amorphous In-Zn-O with In:Zn = 1:2, O atom (bonded to 2 In and 2 Zn; 3.72 Å from the defect) at an O vacancy holding one H (charge -1; as H on metal; the missing O was bonded to 4 Zn; nearest metals Zn at 1.6 Å, Zn at 1.6 Å, Zn at 1.8 Å, Zn at 2.1 Å and Zn at 3.3 Å); DFT-r2SCAN (remark: not checked against measurements; a learned potential made the glass; it may ionize in a larger cell; metals trap two of the electrons, and in HSE06 such forms are almost never as stable as charge +1; without the cell's charged background, about 0.2 eV higher per unit of positive charge; with the core hole its sign may differ); initial-state ΔBE(O 1s) vs. the O mean in the defect-free film: -0.08 eV; O 1s binding energy shift without final-state effects, relative to the same atom in the absence of the defect: -0.02 eV
HfZrO4 in Pc, Al on Hf's site next to C on O's site, polar orthorhombic phase, Hf and Zr in alternate (001) planes, charge 0, spin 1/2, on the O site with 2 Hf and 1 Zr at a mean 2.11 Å, about C1 symmetry, nucleus: C with 1 O at 1.47 Å, 1 Al at 1.93 Å and 1 Zr at 2.31 Å, part of the defect and with the most spin; r2SCAN on HSE06 geometries (remark: in a test radical the isotropic part was over 25% off the all-electron value); isotropic ¹³C hyperfine coupling constant: 152 MHz; dipolar ¹³C hyperfine coupling constant T (A∥ = a_iso + 2T): 69.5 MHz
α-cristobalite-type SiO2(101) with 4.9 CH3/nm² attached to surface silicon atoms, surface C atom (bonded to 3 H, and to O of the adsorbate; 3.1 Å above the adsorbate-free surface's top heavy atom) beside reacted RuO4 (turned into CH3O4Ru (with CH3 from the slab, on Si)), coverage 0.61 per nm²; r2SCAN ΔSCF on r2SCAN+rVV10 geometries (remark: its lab check passed, but had no case like this; other products may be lower); binding energy Eb of the carbon 1s level with respect to the vacuum level of the surface without adsorbates (calibrated to one measured line): 291.94 eV
B on Ru's site in amorphous Ru80P20, mean over sites; DFT-r2SCAN (remark: this method missed its lab check; a learned potential made the glass; some hops differ from the host atom's; sites were chosen for an easy hop of the host's atom); activation energy of the vacancy hop relative to that of Ru itself (difference in barriers minus vacancy binding): 0.09 eV
amorphous indium gallium zinc oxide with an atomic ratio of In:Ga:Zn = 3:1:1, O atom (bonded to 3 In and 1 Ga; 2.88 Å from the defect) at interstitial H (charge -1; as H on metal; nearest metals Ga at 1.8 Å, In at 1.9 Å, Zn at 3.0 Å, In at 3.4 Å and In at 3.4 Å); DFT-r2SCAN (remark: not checked against measurements; a learned potential made the glass; usually not the lowest form at this charge; without the cell's charged background, about 0.2 eV higher per unit of positive charge; with the core hole its sign may differ); initial-state ΔBE(O 1s) vs. the O mean in the defect-free film: 0.03 eV; O 1s binding energy shift without final-state effects, relative to the same atom in the absence of the defect: -0.16 eV
Cl2 adsorption on fluorinated bixbyite Y2O3(111), bridging F coverage 3.1 nm⁻², coverage 0.52 per nm², reacted: split into Cl (on Y) and Cl (on O), 1 Cl-Cl bond opened; rev-vdW-DF2//r2SCAN+rVV10 (remark: not checked against measurements; other products may be lower); reaction energy for chemisorption from the gas, with reaction at the surface (negative = exothermic): -1.86 eV
Au in Fm-3m, N migration by the interstitial mechanism, at the highest saddle for diffusion in three dimensions, N next to 6 Au; DFT-r2SCAN; shortest N-Au interatomic distance: 2.08 angstrom; distance from N to the nearest ideal Au lattice site: 1.74 angstrom; N jump distance: 1.77 angstrom
one F atom on free-standing monolayer 1H-MoS2 with one S vacancy in the upper face; transition-state theory on RPBE-D3(0) on r2SCAN+rVV10 geometries (remark: not checked against measurements; bonds of the sheet break open; the atom probably desorbs more easily than it passes; rough, by a factor of ten or more; no tunnelling); lg k (s⁻¹) for through-sheet crossing from the site reached on landing from above, 25 °C: -85.8; lg k (s⁻¹) for through-sheet crossing from the site reached on landing from above, 400 °C: -30.9
aluminium nitride, Ca_Al–Hf_Al, charge -1, spin 1/2, about C1 symmetry, nucleus: Hf with 5 N at 2.01 to 2.89 Å, part of the defect and with the most spin; DFT-HSE06; Voronoi spin population of the atom: 0.311 electrons; l = 0 projected spin population in the atom's PAW sphere: 0.004 electrons; local p-channel spin population (PAW-sphere projection): 0.012 electrons; integrated d spin density inside the atomic PAW sphere: 0.174 electrons
B substituting for Si at the coincidence interface of tetragonal MoSi2(110) with two sheets of graphene, substituting on the most compressed Si site, one solute atom per 0.71 nm², matched at 4:13 surface cells, rotated by 13.9°, graphene strained by 2.1% and 1.8%; r2SCAN+rVV10 (remark: not checked against measurements; an idealized interface, with no sites tried inside the graphene); bulk-to-segregation-site energy difference for the solute, substitutional in bulk MoSi2 as reference (negative = exothermic segregation): 0.02 eV
bare (110)-oriented Mo, band of the bend of CH bonded to two C and two Mo (mixed with the C-C stretch of C bonded to three C and Mo; one mode per cell) at the reacting site after the step Pt(MeCp)Me3 → Pt(MeCp)Me2* + Me*, 1.1 nm² cell; r2SCAN+rVV10 (remark: not checked against measurements; other bonds also changed, which the equation doesn't show; the product may have lower forms); IR intensity per cell with the field normal to the surface: 0.2 km/mol
C on Si's site near the interface of nitrided SiO2 on the polar faces of 4H-SiC, 1.1 Å into the 4H-SiC from interface 2, the C face, (000-1), of 4H-SiC against nitrided SiO2, at a site bonded to 2 C + 2 N; HISS (remark: one site in one model; includes a wider rearrangement of the stack; its rebonding leaves an atom further out short of a bond; not converged with the cell's size; the same calculation in HSE06 missed its lab check); effective Hubbard correlation energy U of the defect at charge +1: 0.75 eV
N occupying an interstitial site under the Si-terminated (011) surface of MnP-structure RhSi, axes b < a < c, the most weakly bound atom of an adsorbed layer of 5.1 N atoms/nm² (4 per cell), with the others left on the surface, most stable site up to 2.15 Å deep; rev-vdW-DF2; largest shift in a host atom's position caused by all nitrogen atoms in the cell: 1.09 angstrom; substrate distortion energy E_dist per cell from all nitrogen atoms combined: 4.42 eV
cluster of 5 Nb atoms on a MoTe2 monolayer, lowest form found, unreacted with the surface; rev-vdW-DF2 (remark: the same calculation in r2SCAN+rVV10 missed its lab check; the program warned about an electronic state); E_bind per atom, free-atom reference (positive = stable): 4.88 eV
AbbA BccB Ga2SeTe homobilayer of GaSe-type layers, sequence Se-Ga-Ga-Te / Te-Ga-Ga-Se from the bottom up, sites lettered from the bottom, anions in capitals; HSE06 on r2SCAN+rVV10 geometries (remark: not checked against measurements); computed band gap: 1.88 eV
hexagonal lanthanum(III) oxide in P-3m1, point defect Cu_La; r2SCAN with HSE06 band edges (remark: not converged with the cell's size; less sure for a partly filled d or f shell; r2SCAN misplaces the host's 4f levels; the carriers may be the host's own; a charge may not be stable; the host's gap may be too narrow; this method missed its lab check); trap level Et − Ev (4+/3+): 0.39 eV; trap depth Ec − Et (4+/3+): 4.90 eV
amorphous indium gallium zinc oxide with an atomic ratio of In:Ga:Zn = 3:2:1, O atom (bonded to 2 In and 1 Ga; 3.05 Å from the defect) at an O vacancy (charge +2; the missing O was bonded to 1 In and 2 Ga; nearest metals In at 2.3 Å, Ga at 2.3 Å, Ga at 2.4 Å, In at 2.9 Å and In at 3.4 Å); LAK on r2SCAN geometries (remark: such values missed their lab check; a learned potential made the glass; includes a lasting rearrangement of the glass); C_Q(¹⁷O): 5.94 MHz
vacant O site in amorphous In–Zn oxide (In:Zn = 1:3), 153-atom sample no. 2, Fermi level at the conduction band minimum, against ½O2; DFT-HSE06 (remark: a learned potential made the glass; not checked against measurements; corrected for the glass's own relaxation); formation energy of the energetically most favourable site, charge +2: 1.57 eV
an O vacancy with added N near the interface of orthorhombic HfO2(100) on amorphous SiO2, 0.7 Å into the orthorhombic HfO2 from interface 1; DFT-r2SCAN (remark: one site in one model; the defect moves or rebonds away from this site; includes a wider rearrangement of the stack; the same calculation in HSE06 missed its lab check); Fermi energy, from the orthorhombic HfO2 VBM, at which charge states +3 and +2 are equally stable: 1.38 eV
Si(110) surface with all other sites capped by H, band of the Si-H stretch of SiH bonded to Ge and two Si (one mode per cell) beside the reacting site before the step B2H6(g) → BH3* + BH3(g) (at two bonded surface atoms (bare Ge and bare Ge)), 1.3 nm² cell; r2SCAN+rVV10 (remark: not checked against measurements); IR intensity per cell with the field normal to the surface: 10 km/mol
gas-phase ion-pair formation e⁻ + MnCp(CO)(N2) → MnCp(CO)⁻ + N2⁺ + e⁻; r2SCAN-D4//ωB97X-D3(BJ) (remark: not checked against measurements; a ground state's spin is unsure); thermochemical reaction threshold ΔE(0 K): 15.48 eV
Ru(0001), with a full layer of H in fcc hollows, F atom (bonded to C; one of 2 alike) of intact adsorbed CF2, coverage 0.99 per nm²; r2SCAN+rVV10 (remark: at best metastable, as a reacted form is lower; a bond of the surface opens); F–C bond length: 1.35 angstrom; z − z(top heavy atom of the adsorbate-free surface): 2.8 angstrom
rutile titania, point defect Y_Ti, charge 0, spin 1/2, about C1 symmetry, nucleus: O with 3 Ti at 2.11 to 2.17 Å, with the most spin; DFT-HSE06; ¹⁷O hyperfine coupling (Axx + Ayy + Azz)/3: -51.1 MHz; anisotropic ¹⁷O hyperfine coupling constant b (A∥ = a + 2b): -130 MHz; ¹⁷O CQ: -14.0 MHz; asymmetry parameter η: 0.12; Voronoi spin population of the atom: 0.882 electrons; l = 0 projected spin population in the atom's PAW sphere: 0.013 electrons
reactant complex (RC) for the ligand-exchange reaction SnCl2 + AlH(CH3)2 → SnHCl + Al(CH3)2Cl in the gas phase, singlet; PW6B95-D3(BJ)//ωB97X-D3(BJ) (remark: not checked against measurements); ΔH(298 K) relative to separated reactants: -84.4 kJ/mol